Simulation summary

[DFT (r2SCAN)] trigonal Na2SrSe2 [P-3m1]: enthalpy of formation = -1.69 eV/atom
[vdW-DF2] rhombohedral TaWMoN3 [R3]: N(E) within ~0.4 eV of EF = 0.436 states/eV per atom
[DFT (r2SCAN)] monoclinic ordered PbCd0.5Zn0.5Se2 [Pm]: volume = 31.6 A^3/atom
[DFT-PBEsol] rhombohedral Mg3Hg4STe6 [R3m]: enthalpy of formation = -0.46 eV/atom